First-principles data

With transition-state theory with Eckart tunneling on ωB97M-V//ωB97X-D3(BJ), we obtain for the gas-phase ligand exchange Pt(MeCp)(CH3)3 + SiH2I2 → Pt(MeCp)(CH3)2I + SiH2ICH3 (remark: not checked against measurements; part of the path wasn't followed, so the barrier may be higher) a log10 of the rate constant in cm³ molecule⁻¹ s⁻¹ (100 °C, high-pressure limit) of -37.5, a log10 of the rate constant in cm³ molecule⁻¹ s⁻¹ (200 °C, high-pressure limit) of -33.2, a log10 of the rate constant in cm³ molecule⁻¹ s⁻¹ (300 °C, high-pressure limit) of -30.3 and a log10 of the rate constant in cm³ molecule⁻¹ s⁻¹ (400 °C, high-pressure limit) of -28.3.
Calculations on the gas-phase reaction RuO4 + Si(NH2)(OSiH3)3 → RuO3(OSi(OSiH3)3)(NH2) (second reactant: a molecular model of an amino group on oxide; surface modeled: silicon oxynitride) with transition-state theory with Eckart tunneling on PW6B95-D3(BJ)//ωB97X-D3(BJ) (ωB97X-V for some structures) (remark: not checked against measurements; one step's saddle wasn't found in DFT) yield a log10 of the rate constant in cm³ molecule⁻¹ s⁻¹ (100 °C, high-pressure limit) of -26.6, a log10 of the rate constant in cm³ molecule⁻¹ s⁻¹ (200 °C, high-pressure limit) of -24.4, a log10 of the rate constant in cm³ molecule⁻¹ s⁻¹ (300 °C, high-pressure limit) of -23.0 and a log10 of the rate constant in cm³ molecule⁻¹ s⁻¹ (400 °C, high-pressure limit) of -21.9.
Calculations on the gas-phase ligand exchange Ru(acac)2(CO)2 + Si2H6 → RuH(acac)(CO)2 + CH3C(O)CHC(CH3)OSiH2SiH3 (acac: acetylacetonate) with transition-state theory with Eckart tunneling on PW6B95-D3(BJ)//ωB97X-D3(BJ) (remark: not checked against measurements; part of the path wasn't followed, so the barrier may be higher) yield a log10 of the rate constant in cm³ molecule⁻¹ s⁻¹ (100 °C, high-pressure limit) of -29.0, a log10 of the rate constant in cm³ molecule⁻¹ s⁻¹ (200 °C, high-pressure limit) of -25.9, a log10 of the rate constant in cm³ molecule⁻¹ s⁻¹ (300 °C, high-pressure limit) of -23.9 and a log10 of the rate constant in cm³ molecule⁻¹ s⁻¹ (400 °C, high-pressure limit) of -22.5.
Calculations on gas-phase abstraction from SiCl(CH₃)₃ by SiH₃ to form Si(CH₃)₃ and SiH₃Cl with transition-state theory with Eckart tunneling on r2SCAN-D4//ωB97X-D3(BJ) yield a log10 of the rate constant in cm³ molecule⁻¹ s⁻¹ (100 °C, high-pressure limit) of -25.4, a log10 of the rate constant in cm³ molecule⁻¹ s⁻¹ (200 °C, high-pressure limit) of -22.9, a log10 of the rate constant in cm³ molecule⁻¹ s⁻¹ (300 °C, high-pressure limit) of -21.2 and a log10 of the rate constant in cm³ molecule⁻¹ s⁻¹ (400 °C, high-pressure limit) of -20.0.
With transition-state theory with Eckart tunneling on PBE0-D3(BJ)//ωB97X-D3(BJ), we obtain for the gas-phase silylation Ir(acac)(cod) + SiH4 → Ir(SiH3)(cod) + Hacac (Hacac: acetylacetone (enol), acac: acetylacetonate, cod: 1,5-cyclooctadiene) (remark: not checked against measurements; in ωB97M-V at 300 °C it's limited by the products' separation, so only an upper bound) a log10 of the rate constant in cm³ molecule⁻¹ s⁻¹ (100 °C, high-pressure limit) of -26.7, a log10 of the rate constant in cm³ molecule⁻¹ s⁻¹ (200 °C, high-pressure limit) of -22.3, a log10 of the rate constant in cm³ molecule⁻¹ s⁻¹ (300 °C, high-pressure limit) of -19.5 and a log10 of the rate constant in cm³ molecule⁻¹ s⁻¹ (400 °C, high-pressure limit) of -18.1.
With transition-state theory with Eckart tunneling on PW6B95-D3(BJ)//ωB97X-D3(BJ), we obtain for the gas-phase reaction HN(CH3)2 + Si(OCH3)(OSiH3)3 → Si(OH)(OSiH3)3 + N(CH3)3 (second reactant: a molecular model of a methoxy group; surface modeled: silica) (remark: not checked against measurements) a log10 of the rate constant in cm³ molecule⁻¹ s⁻¹ (100 °C, high-pressure limit) of -50.8, a log10 of the rate constant in cm³ molecule⁻¹ s⁻¹ (200 °C, high-pressure limit) of -43.3, a log10 of the rate constant in cm³ molecule⁻¹ s⁻¹ (300 °C, high-pressure limit) of -38.3 and a log10 of the rate constant in cm³ molecule⁻¹ s⁻¹ (400 °C, high-pressure limit) of -34.8.
Calculations on the gas-phase oxidative addition Ru(CH3)Cp(CO) + SiH2Cl2 → Ru(SiH2Cl)(CH3)CpCl(CO) with transition-state theory with Eckart tunneling on ωB97M-V//ωB97X-D3(BJ) (remark: this method missed its lab check on rates; part of the path wasn't followed, so the barrier may be higher; overstated, as the saddle lies below the reactants; may be far slower at low pressure; the pair may be trapped as a complex) yield a log10 of the rate constant in cm³ molecule⁻¹ s⁻¹ (100 °C, high-pressure limit) of -10.8, a log10 of the rate constant in cm³ molecule⁻¹ s⁻¹ (200 °C, high-pressure limit) of -11.9, a log10 of the rate constant in cm³ molecule⁻¹ s⁻¹ (300 °C, high-pressure limit) of -12.6 and a log10 of the rate constant in cm³ molecule⁻¹ s⁻¹ (400 °C, high-pressure limit) of -13.1.
With transition-state theory with Eckart tunneling on r2SCAN-D4//ωB97X-D3(BJ), we obtain for the addition WO₂Cl₂(g) + HCHO(g) → W(HCOO)(OH)Cl₂(g) (remark: not checked against measurements; needs a change of spin, so may be far slower; may be far slower at low pressure; a path in another spin may be far faster; strong spin-orbit coupling is left out) a log10 of the rate constant in cm³ molecule⁻¹ s⁻¹ (100 °C, singlet path, high-pressure limit) of -39.7, a log10 of the rate constant in cm³ molecule⁻¹ s⁻¹ (200 °C, singlet path, high-pressure limit) of -34.9, a log10 of the rate constant in cm³ molecule⁻¹ s⁻¹ (300 °C, singlet path, high-pressure limit) of -31.6 and a log10 of the rate constant in cm³ molecule⁻¹ s⁻¹ (400 °C, singlet path, high-pressure limit) of -29.2.
Calculations on AlF₃ + SiH₂Cl₂ → Al(SiHCl₂)F₂ + HF (silylation, gas phase) with transition-state theory with Eckart tunneling on PBE0-D3(BJ)//ωB97X-D3(BJ) (remark: not checked against measurements) yield a log10 of the rate constant in cm³ molecule⁻¹ s⁻¹ (100 °C, high-pressure limit) of -34.8, a log10 of the rate constant in cm³ molecule⁻¹ s⁻¹ (200 °C, high-pressure limit) of -30.3, a log10 of the rate constant in cm³ molecule⁻¹ s⁻¹ (300 °C, high-pressure limit) of -27.4 and a log10 of the rate constant in cm³ molecule⁻¹ s⁻¹ (400 °C, high-pressure limit) of -25.3.
Calculations on the addition WO₂Cl₂(g) + HCl(g) → WO(OH)Cl₃(g) with transition-state theory with Eckart tunneling on PBE0-D3(BJ)//ωB97X-D3(BJ) (remark: not checked against measurements; part of the path wasn't followed, so the barrier may be higher; may be far slower at low pressure) yield a log10 of the rate constant in cm³ molecule⁻¹ s⁻¹ (100 °C, high-pressure limit) of -17.3, a log10 of the rate constant in cm³ molecule⁻¹ s⁻¹ (200 °C, high-pressure limit) of -16.5, a log10 of the rate constant in cm³ molecule⁻¹ s⁻¹ (300 °C, high-pressure limit) of -15.9 and a log10 of the rate constant in cm³ molecule⁻¹ s⁻¹ (400 °C, high-pressure limit) of -15.5.
With transition-state theory with Eckart tunneling on r2SCAN-D4//ωB97X-D3(BJ), we obtain for the gas-phase reaction Ru(chd)(CO)2 + Si(NH2)4 → RuH(NHSi(NH2)3)(chd)(CO)2 (second reactant: a molecular model of an amino group; surface modeled: silicon nitride; chd: 1,3-cyclohexadiene) (remark: not checked against measurements) a log10 of the rate constant in cm³ molecule⁻¹ s⁻¹ (100 °C, high-pressure limit) of -26.2, a log10 of the rate constant in cm³ molecule⁻¹ s⁻¹ (200 °C, high-pressure limit) of -24.0, a log10 of the rate constant in cm³ molecule⁻¹ s⁻¹ (300 °C, high-pressure limit) of -22.6 and a log10 of the rate constant in cm³ molecule⁻¹ s⁻¹ (400 °C, high-pressure limit) of -21.5.
Calculations on the addition OsO₄(g) + Si₂H₆(g) → OsO₂(SiH₃O)₂(g) with transition-state theory with Eckart tunneling on PBE0-D3(BJ)//ωB97X-D3(BJ) (remark: not checked against measurements; may be far slower at low pressure) yield a log10 of the rate constant in cm³ molecule⁻¹ s⁻¹ (100 °C, high-pressure limit) of -23.1, a log10 of the rate constant in cm³ molecule⁻¹ s⁻¹ (200 °C, high-pressure limit) of -21.1, a log10 of the rate constant in cm³ molecule⁻¹ s⁻¹ (300 °C, high-pressure limit) of -19.8 and a log10 of the rate constant in cm³ molecule⁻¹ s⁻¹ (400 °C, high-pressure limit) of -18.8.
With transition-state theory with Eckart tunneling on r2SCAN-D4//ωB97X-D3(BJ), we obtain for the gas-phase formation of BCl₂OCH₃ and HCl from BCl₃ and CH₃OH by protonolysis (remark: the same calculation in ωB97M-V missed its lab check on rates) a log10 of the rate constant in cm³ molecule⁻¹ s⁻¹ (100 °C, high-pressure limit) of -15.3, a log10 of the rate constant in cm³ molecule⁻¹ s⁻¹ (200 °C, high-pressure limit) of -15.0, a log10 of the rate constant in cm³ molecule⁻¹ s⁻¹ (300 °C, high-pressure limit) of -14.8 and a log10 of the rate constant in cm³ molecule⁻¹ s⁻¹ (400 °C, high-pressure limit) of -14.6.
With transition-state theory with Eckart tunneling on CCSD(T)//ωB97X-D3(BJ), we obtain for the vapor-phase conversion of TaCl₅ and SiH₂I₂ into TaCl₄I and SiH₂ClI by exchange of ligands (remark: not checked against measurements; its basis overbinds saddles with such heavy atoms, so the barrier is probably too low) a log10 of the rate constant in cm³ molecule⁻¹ s⁻¹ (100 °C, high-pressure limit) of -24.4, a log10 of the rate constant in cm³ molecule⁻¹ s⁻¹ (200 °C, high-pressure limit) of -22.5, a log10 of the rate constant in cm³ molecule⁻¹ s⁻¹ (300 °C, high-pressure limit) of -21.2 and a log10 of the rate constant in cm³ molecule⁻¹ s⁻¹ (400 °C, high-pressure limit) of -20.3.
With transition-state theory with Eckart tunneling on r2SCAN-D4//ωB97X-D3(BJ), we obtain for the gas-phase abstraction BBr3 + SiCl3 → BBr2 + SiBrCl3 a log10 of the rate constant in cm³ molecule⁻¹ s⁻¹ (100 °C, high-pressure limit) of -20.7, a log10 of the rate constant in cm³ molecule⁻¹ s⁻¹ (200 °C, high-pressure limit) of -19.6, a log10 of the rate constant in cm³ molecule⁻¹ s⁻¹ (300 °C, high-pressure limit) of -18.8 and a log10 of the rate constant in cm³ molecule⁻¹ s⁻¹ (400 °C, high-pressure limit) of -18.2.
With transition-state theory with Eckart tunneling on r2SCAN-D4//ωB97X-D3(BJ), we obtain for Ti(CH₃)Cl₃ + SiH₄ → Ti(SiH₃)(CH₃)Cl₂ + HCl (silylation, gas phase) (remark: not checked against measurements) a log10 of the rate constant in cm³ molecule⁻¹ s⁻¹ (100 °C, high-pressure limit) of -39.1, a log10 of the rate constant in cm³ molecule⁻¹ s⁻¹ (200 °C, high-pressure limit) of -33.6, a log10 of the rate constant in cm³ molecule⁻¹ s⁻¹ (300 °C, high-pressure limit) of -29.9 and a log10 of the rate constant in cm³ molecule⁻¹ s⁻¹ (400 °C, high-pressure limit) of -27.3.
With transition-state theory with Eckart tunneling on r2SCAN-D4//ωB97X-D3(BJ), we obtain for the gas-phase reaction Ru(C2H5)Cp(CO)2 + Si(NH2)4 → Ru(NH2)Cp(CO)2 + Si(NH2)3(CH2CH3) (second reactant: a molecular model of an amino group; surface modeled: silicon nitride) (remark: not checked against measurements; another of the model's groups binds in the highest saddle, which may lie too low; part of the path wasn't followed, so the barrier may be higher) a log10 of the rate constant in cm³ molecule⁻¹ s⁻¹ (100 °C, high-pressure limit) of -46.4, a log10 of the rate constant in cm³ molecule⁻¹ s⁻¹ (200 °C, high-pressure limit) of -40.2, a log10 of the rate constant in cm³ molecule⁻¹ s⁻¹ (300 °C, high-pressure limit) of -36.2 and a log10 of the rate constant in cm³ molecule⁻¹ s⁻¹ (400 °C, high-pressure limit) of -33.3.
With transition-state theory with Eckart tunneling on PW6B95-D3(BJ)//ωB97X-D3(BJ), we obtain for the gas-phase protolysis Rh(CH2CHCHCH2)Cp + HCOOH → Rh(CH2CHCHCH2)(HCOO) + CpH (remark: the same calculation in ωB97M-V missed its lab check on rates) a log10 of the rate constant in cm³ molecule⁻¹ s⁻¹ (100 °C, high-pressure limit) of -31.4, a log10 of the rate constant in cm³ molecule⁻¹ s⁻¹ (200 °C, high-pressure limit) of -28.0, a log10 of the rate constant in cm³ molecule⁻¹ s⁻¹ (300 °C, high-pressure limit) of -25.7 and a log10 of the rate constant in cm³ molecule⁻¹ s⁻¹ (400 °C, high-pressure limit) of -24.0.
With transition-state theory with Eckart tunneling on r2SCAN-D4//ωB97X-D3(BJ), we obtain for the gas-phase formation of Rh(CH₂CHCH₂)₂I and CH₃CHCH₂ from Rh(CH₂CHCH₂)₃ and HI by protonolysis (remark: the same calculation in ωB97M-V missed its lab check on rates) a log10 of the rate constant in cm³ molecule⁻¹ s⁻¹ (100 °C, high-pressure limit) of -15.2, a log10 of the rate constant in cm³ molecule⁻¹ s⁻¹ (200 °C, high-pressure limit) of -14.9, a log10 of the rate constant in cm³ molecule⁻¹ s⁻¹ (300 °C, high-pressure limit) of -14.7 and a log10 of the rate constant in cm³ molecule⁻¹ s⁻¹ (400 °C, high-pressure limit) of -14.6.
With transition-state theory with Eckart tunneling on PW6B95-D3(BJ)//ωB97X-D3(BJ), we obtain for the gas-phase insertion Si(CH3)3(N(CH3)2) + SiH2 → CH3N(CH3)Si(CH3)2SiH2CH3 (remark: the same calculation in ωB97M-V missed its lab check on rates; may be far slower at low pressure) a log10 of the rate constant in cm³ molecule⁻¹ s⁻¹ (100 °C, high-pressure limit) of -17.2, a log10 of the rate constant in cm³ molecule⁻¹ s⁻¹ (200 °C, high-pressure limit) of -16.7, a log10 of the rate constant in cm³ molecule⁻¹ s⁻¹ (300 °C, high-pressure limit) of -16.4 and a log10 of the rate constant in cm³ molecule⁻¹ s⁻¹ (400 °C, high-pressure limit) of -16.2.
With transition-state theory with Eckart tunneling on ωB97M-V//ωB97X-D3(BJ), we obtain for the gas-phase silylation Nb(CH3O)5 + SiH4 → Nb(CH3O)4(SiH3) + CH3OH (remark: not checked against measurements) a log10 of the rate constant in cm³ molecule⁻¹ s⁻¹ (100 °C, high-pressure limit) of -32.2, a log10 of the rate constant in cm³ molecule⁻¹ s⁻¹ (200 °C, high-pressure limit) of -28.2, a log10 of the rate constant in cm³ molecule⁻¹ s⁻¹ (300 °C, high-pressure limit) of -25.6 and a log10 of the rate constant in cm³ molecule⁻¹ s⁻¹ (400 °C, high-pressure limit) of -23.7.
With transition-state theory with Eckart tunneling on PBE0-D3(BJ)//ωB97X-D3(BJ), we obtain for the gas-phase ligand exchange Pt(acac)2 + Zn(C2H5)2 → Pt(C2H5)(acac) + Zn(C2H5)(acac) (acac: acetylacetonate) (remark: not checked against measurements) a log10 of the rate constant in cm³ molecule⁻¹ s⁻¹ (100 °C, high-pressure limit) of -27.4, a log10 of the rate constant in cm³ molecule⁻¹ s⁻¹ (200 °C, high-pressure limit) of -24.9, a log10 of the rate constant in cm³ molecule⁻¹ s⁻¹ (300 °C, high-pressure limit) of -23.3 and a log10 of the rate constant in cm³ molecule⁻¹ s⁻¹ (400 °C, high-pressure limit) of -22.1.
With transition-state theory with Eckart tunneling on PW6B95-D3(BJ)//ωB97X-D3(BJ), we obtain for the gas-phase silylation Al(CH3CH(CH3)O)(CH3)2 + SiH4 → Al(CH3CH(CH3)O)(SiH3)(CH3) + CH4 (remark: not checked against measurements) a log10 of the rate constant in cm³ molecule⁻¹ s⁻¹ (100 °C, high-pressure limit) of -33.1, a log10 of the rate constant in cm³ molecule⁻¹ s⁻¹ (200 °C, high-pressure limit) of -29.1, a log10 of the rate constant in cm³ molecule⁻¹ s⁻¹ (300 °C, high-pressure limit) of -26.4 and a log10 of the rate constant in cm³ molecule⁻¹ s⁻¹ (400 °C, high-pressure limit) of -24.4.
Calculations on the gas-phase oxidative addition Ru(chd)(CO)2 + H2 → RuH2(chd)(CO)2 (chd: 1,3-cyclohexadiene) with transition-state theory with Eckart tunneling on ωB97M-V//ωB97X-D3(BJ) (remark: this method missed its lab check on rates; in ωB97M-V at 300 °C it's limited by collisions, so only an upper bound; a lower saddle may exist; overstated, as the saddle lies below the reactants; may be far slower at low pressure) yield a log10 of the rate constant in cm³ molecule⁻¹ s⁻¹ (100 °C, high-pressure limit) of -8.8, a log10 of the rate constant in cm³ molecule⁻¹ s⁻¹ (200 °C, high-pressure limit) of -8.8, a log10 of the rate constant in cm³ molecule⁻¹ s⁻¹ (300 °C, high-pressure limit) of -8.9 and a log10 of the rate constant in cm³ molecule⁻¹ s⁻¹ (400 °C, high-pressure limit) of -9.1.
With transition-state theory with Eckart tunneling on PBE0-D3(BJ)//ωB97X-D3(BJ), we obtain for the gas-phase oxidative addition Ir(acac)(cod) + HI → IrH(acac)(cod)I (acac: acetylacetonate, cod: 1,5-cyclooctadiene) (remark: the same calculation in ωB97M-V missed its lab check on rates; overstated, as the saddle lies below the reactants; may be far slower at low pressure) a log10 of the rate constant in cm³ molecule⁻¹ s⁻¹ (100 °C, high-pressure limit) of -10.7, a log10 of the rate constant in cm³ molecule⁻¹ s⁻¹ (200 °C, high-pressure limit) of -11.5, a log10 of the rate constant in cm³ molecule⁻¹ s⁻¹ (300 °C, high-pressure limit) of -12.0 and a log10 of the rate constant in cm³ molecule⁻¹ s⁻¹ (400 °C, high-pressure limit) of -12.3.
Calculations on the vapor-phase conversion of GeH₄ and SiH₂Cl₂ into GeH₃Cl and SiH₃Cl by exchange of ligands with transition-state theory with Eckart tunneling on r2SCAN-D4//ωB97X-D3(BJ) (remark: not checked against measurements) yield a log10 of the rate constant in cm³ molecule⁻¹ s⁻¹ (100 °C, high-pressure limit) of -37.8, a log10 of the rate constant in cm³ molecule⁻¹ s⁻¹ (200 °C, high-pressure limit) of -32.5, a log10 of the rate constant in cm³ molecule⁻¹ s⁻¹ (300 °C, high-pressure limit) of -28.9 and a log10 of the rate constant in cm³ molecule⁻¹ s⁻¹ (400 °C, high-pressure limit) of -26.4.
With transition-state theory with Eckart tunneling on CCSD(T)//ωB97X-D3(BJ), we obtain for gas-phase abstraction from GeH₄ by CH₃ to form GeH₃ and CH₄ (remark: this method's rates of abstraction were about tenfold off measurements; its basis overbinds saddles with such heavy atoms, so the barrier is probably too low) a log10 of the rate constant in cm³ molecule⁻¹ s⁻¹ (100 °C, high-pressure limit) of -14.8, a log10 of the rate constant in cm³ molecule⁻¹ s⁻¹ (200 °C, high-pressure limit) of -14.0, a log10 of the rate constant in cm³ molecule⁻¹ s⁻¹ (300 °C, high-pressure limit) of -13.4 and a log10 of the rate constant in cm³ molecule⁻¹ s⁻¹ (400 °C, high-pressure limit) of -12.9.
With transition-state theory with Eckart tunneling on PW6B95-D3(BJ)//ωB97X-D3(BJ), we obtain for the gas-phase protolysis MoCp(CO)2(NO) + HI → MoI(CO)2(NO) + CpH (remark: the same calculation in ωB97M-V missed its lab check on rates) a log10 of the rate constant in cm³ molecule⁻¹ s⁻¹ (100 °C, high-pressure limit) of -27.2, a log10 of the rate constant in cm³ molecule⁻¹ s⁻¹ (200 °C, high-pressure limit) of -24.5, a log10 of the rate constant in cm³ molecule⁻¹ s⁻¹ (300 °C, high-pressure limit) of -22.7 and a log10 of the rate constant in cm³ molecule⁻¹ s⁻¹ (400 °C, high-pressure limit) of -21.4.
With transition-state theory with Eckart tunneling on PW6B95-D3(BJ)//ωB97X-D3(BJ), we obtain for the gas-phase ligand exchange SiBr4 + BH3 → SiHBr3 + BH2Br (remark: not checked against measurements) a log10 of the rate constant in cm³ molecule⁻¹ s⁻¹ (100 °C, high-pressure limit) of -19.4, a log10 of the rate constant in cm³ molecule⁻¹ s⁻¹ (200 °C, high-pressure limit) of -18.0, a log10 of the rate constant in cm³ molecule⁻¹ s⁻¹ (300 °C, high-pressure limit) of -17.1 and a log10 of the rate constant in cm³ molecule⁻¹ s⁻¹ (400 °C, high-pressure limit) of -16.4.
Calculations on the vapor-phase conversion of MoBr₄ and Si₂H₆ into MoHBr₃ and SiH₃SiH₂Br by exchange of ligands with transition-state theory with Eckart tunneling on PBE0-D3(BJ)//ωB97X-D3(BJ) (remark: not checked against measurements) yield a log10 of the rate constant in cm³ molecule⁻¹ s⁻¹ (100 °C, high-pressure limit) of -25.5, a log10 of the rate constant in cm³ molecule⁻¹ s⁻¹ (200 °C, high-pressure limit) of -23.0, a log10 of the rate constant in cm³ molecule⁻¹ s⁻¹ (300 °C, high-pressure limit) of -21.3 and a log10 of the rate constant in cm³ molecule⁻¹ s⁻¹ (400 °C, high-pressure limit) of -20.2.
Calculations on the gas-phase reaction Al(CH3)3 + Si(OH)2(OSiH3)2 → Al(OSi(OH)(OSiH3)2)(CH3)2 + CH4 (second reactant: a molecular model of a geminal silanol; surface modeled: silica) with transition-state theory with Eckart tunneling on PBE0-D3(BJ)//ωB97X-D3(BJ) (remark: not checked against measurements; overstated, as the saddle lies below the reactants) yield a log10 of the rate constant in cm³ molecule⁻¹ s⁻¹ (100 °C, high-pressure limit) of -10.8, a log10 of the rate constant in cm³ molecule⁻¹ s⁻¹ (200 °C, high-pressure limit) of -11.7, a log10 of the rate constant in cm³ molecule⁻¹ s⁻¹ (300 °C, high-pressure limit) of -12.4 and a log10 of the rate constant in cm³ molecule⁻¹ s⁻¹ (400 °C, high-pressure limit) of -12.8.
Calculations on the gas-phase silylation AlCl3 + SiH2Cl2 → Al(SiHCl2)Cl2 + HCl with transition-state theory with Eckart tunneling on ωB97M-V//ωB97X-D3(BJ) (remark: not checked against measurements) yield a log10 of the rate constant in cm³ molecule⁻¹ s⁻¹ (100 °C, high-pressure limit) of -38.7, a log10 of the rate constant in cm³ molecule⁻¹ s⁻¹ (200 °C, high-pressure limit) of -33.5, a log10 of the rate constant in cm³ molecule⁻¹ s⁻¹ (300 °C, high-pressure limit) of -30.2 and a log10 of the rate constant in cm³ molecule⁻¹ s⁻¹ (400 °C, high-pressure limit) of -27.7.